Crystal; Case; Functional; Remark; Result
β-Si3N4(0001) with 6.0 OH and 6.0 NH per nm², carrying the product of Mo(CO)6 → Mo(CO)5* + CO; reaction Mo(CO)5* + H2 → Mo(CO)5(H2) (which leaves the surface), 1.50 nm² cell, gas at 10 Pa; transition-state theory on rev-vdW-DF2//r²SCAN+rVV10; "not checked against measurements; the saddle may be that of another motion; the slab has a lower form"; "Arrhenius activation energy for reaction from the adsorbed state (250 °C) 0.63 eV; decadic logarithm of the rate coefficient in s⁻¹ for reaction out of the adsorbed state at 250 °C 6.6; log10(k_rev/s⁻¹) at 250 °C 8.3; decadic logarithm of the reaction probability per incident molecule at 250 °C -6.6"
bare W(110); "reaction MoF6 → MoF5* + F* at a full inhibitor layer of pyridine (bound by pyridine → C5H4N* + ½ H2; 4.7 per nm²), less one molecule per cell,, 1.48 nm² cell, gas at 10 Pa"; transition-state theory on r²SCAN+rVV10; "not checked against measurements; from a constrained structure, not a true saddle; the adsorbed precursor is ionized, so this holds only at about one per cell; the inhibitors move aside, over an unknown barrier; the rate leaves out the wait in a deeper state, so may be far too fast; the top may be a constrained point on the way into the layer; with estimated vibrations"; "Arrhenius activation energy for reaction from the adsorbed state (400 °C) 0.05 eV; log₁₀ of the Arrhenius prefactor for the surface reaction starting from the adsorbed state, in s⁻¹, at 400 °C 12.2; decadic logarithm of the rate coefficient in s⁻¹ for reaction out of the adsorbed state at 400 °C 11.8"
dried amorphous SiO2, with strained, exposed Si and 1.4 free OH per nm²; "reaction HfCp(NMe2)3 → Hf(C5H5)(NMe2)2* + NMe2* (opening one of the surface's Si-O bonds; HfCp(NMe2)3 = (cyclopentadienyl)tris(dimethylamido)hafnium), 1.45 nm² cell, gas at 10 Pa"; transition-state theory on r²SCAN+rVV10; "this method missed its lab check on sticking probabilities; a lower path may exist; an unconfirmed saddle; one patch of a glass that a learned potential made; the adsorbed molecule has a nearly broken bond; the slab has a lower form; with estimated vibrations"; "Arrhenius activation energy for reaction from the adsorbed state (250 °C) 1.24 eV; log₁₀ of the Arrhenius prefactor for the surface reaction starting from the adsorbed state, in s⁻¹, at 250 °C 16.7; decadic logarithm of the rate coefficient in s⁻¹ for reaction out of the adsorbed state at 250 °C 4.7"
TiN(100) (clean surface); reaction Si2Cl6 → SiCl3* + SiCl3*, 1.16 nm² supercell, gas pressure 10 Pa; transition-state theory on optB88-vdW//r²SCAN+rVV10; "r2SCAN+rVV10 missed its lab check on sticking probabilities; the adsorbed molecule has a nearly broken bond; with estimated vibrations"; "Arrhenius activation energy for reaction from the adsorbed state (250 °C) 0.58 eV; decadic logarithm of the rate coefficient in s⁻¹ for reaction out of the adsorbed state at 250 °C 7.2; lg(rf / s⁻¹) per site, reverse reaction excluded, T = 250 °C 4.1"
amorphous HfO2 with 6.7 OH per nm²; "reaction O-H* + Ru(EtCp)2 → O-Ru(EtCp)* + EtCpH (Ru(EtCp)2 = bis(ethylcyclopentadienyl)ruthenium) at a full inhibitor layer of 3-hexyne (bound by hexyne + H* → C6H11*; 2.5 per nm²), less one molecule per cell,, 1.19 nm² cell, gas at 10 Pa"; transition-state theory on ωB97M-V//r²SCAN+rVV10; "not checked against measurements; crowded by its periodic images; from a constrained structure, not a true saddle; one patch of a glass that a learned potential made; with estimated vibrations"; "Arrhenius activation energy for reaction from the adsorbed state (250 °C) 2.54 eV; decadic logarithm of the rate coefficient in s⁻¹ for reaction out of the adsorbed state at 250 °C -12.0"
bare Mo(110); "reaction HfCl4 → HfCl3* + Cl* at a full inhibitor layer of pyridine (bound by pyridine → C5H4N* + ½ H2; 4.6 per nm²), less one molecule per cell,, 1.54 nm² cell, gas at 10 Pa"; transition-state theory on optB88-vdW//r²SCAN+rVV10; "not checked against measurements; an unconfirmed saddle; the inhibitors move aside, over an unknown barrier; with estimated vibrations"; "Arrhenius activation energy for reaction from the adsorbed state (250 °C) 0.58 eV; decadic logarithm of the rate coefficient in s⁻¹ for reaction out of the adsorbed state at 250 °C 7.5; log10(k_rev/s⁻¹) at 250 °C 11.1; lg(rf / s⁻¹) per site, reverse reaction excluded, T = 250 °C 4.1"
bare (111) face of copper; "reaction HfCp(NMe2)3 → C11H22HfN3* + H* (by C-H scission; HfCp(NMe2)3 = (cyclopentadienyl)tris(dimethylamido)hafnium) at a full inhibitor layer of benzotriazole (bound by benzotriazole → C6H4N3* + ½ H2; 4.7 per nm²), less one molecule per cell,, 1.48 nm² supercell, gas pressure 10 Pa"; transition-state theory on optB88-vdW//r²SCAN+rVV10; "not checked against measurements; the inhibitors move aside, over an unknown barrier; with estimated vibrations"; "Arrhenius activation energy for reaction from the adsorbed state (250 °C) 2.20 eV; decadic logarithm of the rate coefficient in s⁻¹ for reaction out of the adsorbed state at 250 °C -8.4; decadic logarithm of the reaction probability per incident molecule at 250 °C -18.5"
bare Ru(0001); reaction Ru(chd)(CO)3 → Ru(chd)(CO)2* + CO* (Ru(chd)(CO)3 = tricarbonyl(1,3-cyclohexadiene)ruthenium), 1.01 nm² cell, gas at 10 Pa; transition-state theory on rev-vdW-DF2//r²SCAN+rVV10; this method missed its lab check on sticking probabilities; "Arrhenius activation energy for reaction from the adsorbed state (250 °C) 0.15 eV; decadic logarithm of the rate coefficient in s⁻¹ for reaction out of the adsorbed state at 250 °C 11.6; log10(k_rev/s⁻¹) at 250 °C 4.8; decadic logarithm of the reaction probability per incident molecule at 250 °C 0.0"
amorphous Al2O3 with 7.2 OH/nm²; "reaction [C11H19O2]* + Mo(CO)6 → [C11H19O2]Mo(CO)5* + CO at a full inhibitor layer of 2,2,6,6-tetramethyl-3,5-heptanedione (enol) (bound by Hthd + OH* → C11H19O2* + H2O; 1.8 per nm²), 1.11 nm² supercell, gas pressure 10 Pa"; transition-state theory on r²SCAN+rVV10; "not checked against measurements; one patch of a glass that a learned potential made; the slab has a lower form; with estimated vibrations"; "Arrhenius activation energy for reaction from the adsorbed state (250 °C) 1.98 eV; log₁₀ of the Arrhenius prefactor for the surface reaction starting from the adsorbed state, in s⁻¹, at 250 °C 12.3; decadic logarithm of the rate coefficient in s⁻¹ for reaction out of the adsorbed state at 250 °C -6.8; log10(k_rev/s⁻¹) at 250 °C 7.0; decadic logarithm of the reaction probability per incident molecule at 250 °C -20.4"
pristine Ge(100) with tilted dimers in a p(2×2) arrangement; reaction B2H6 → B2H5* + H*, 1.28 nm² supercell, gas pressure 10 Pa; transition-state theory on rev-vdW-DF2//r²SCAN+rVV10; "this method missed its lab check on sticking probabilities; a lower path may exist; other bonds change too"; "Arrhenius activation energy for reaction from the adsorbed state (250 °C) 0.56 eV; decadic logarithm of the rate coefficient in s⁻¹ for reaction out of the adsorbed state at 250 °C 6.9; log10(k_rev/s⁻¹) at 250 °C 1.7; lg(rf / s⁻¹) per site, reverse reaction excluded, T = 250 °C -1.0"